Calculated properties

Crystal, Symmetry, System, Method, Result, expt.
ZnBeS₂, No. 122, -, DD-RSH-CAM with spin-orbit coupling, calculated energy by which the lowest direct gap exceeds the band gap with the DD-RSH-CAM functional 0.00 eV, -
Ruddlesden–Popper potassium tetrafluoronickelate, -, -, r2SCAN+rVV10, magnetic moment per atom 0.00 μ_B/atom, -
TaO(PO4), C2/c, interstitial H, "the study of a defect (r2SCAN, against HSE06's band edges, with one trapped carrier's self-interaction removed)", "defect formation energy for a midgap Fermi level, minimized over the allowed atomic chemical potentials -0.72 eV", -
PbSbO₂Cl, No. 63, -, HSE06+D3, magnetic moment per atom 0.00 μ_B/atom, -
Mn₇Al₁₀Pb₂(001) surface, No. 129, -, RPBE, chlorine adsorption energy calculated with the RPBE functional -0.51 eV, -
BPO₄ (ATS topology) at T = 412 K and p = 3 bar, -, -, PBE-D3(BJ), energy relative to quartz 2.84 kJ/mol per T, -
Ac₃SbSe₃, No. 9, -, r2SCAN+rVV10, calculated Eg 1.37 eV, -
TlAlTe₂, No. 140, -, r2SCAN+rVV10, crystal density 6.52 g/cm3; E_hull (compound itself excluded from the hull) -100 meV per atom; energy of cohesion 3.33 eV per atom, -
SrBNCl₂, No. 160, no spin, r2SCAN+rVV10, crystal density 2.79 g/cm3; energy of cohesion 5.41 eV per atom, -
LiGaSi₂N₄(110) surface, No. 121, -, DFT (r2SCAN), ionization potential 6.53 eV, -
rutile-type iron dioxide, -, -, r2SCAN+U, crystal density 4.81 g/cm3; E_hull (compound itself excluded from the hull) 144 meV per atom, -
sodium trifluorostannate (NaSnF₃), No. 148, -, r2SCAN+rVV10, magnetic moment per atom 0.00 μ_B/atom, -
LuAlO3, R3c, -, "r2SCAN, of the electrons alone, at long wavelengths", RI 1.966; birefringence Δn 0.040, "LuAlO3 (Pnma): refractive index 1.94 (298 K, Ce-activated)"
"Ge, doped with 10^20.2 cm⁻³ Ga, grown at 650 °C", -, -, "HSE (25% exact exchange in Si, 33% in Ge) defect energies with mass action", decimal logarithm of the hole number density per cubic centimetre 20.20; supersaturation of the dopant -0.198 eV, -
SrLaCuO4, I4mm, -, DFT (r2SCAN), maximum on-site magnetic moment 0.77 μB; magnetisation μ0M 0.00 T; energy change from FM to the most stable non-FM ordering -153 meV per magnetic atom, -
CaPd₇Sb, No. 123, -, DFT (r2SCAN), magnetic moment per atom 0.00 μ_B/atom, -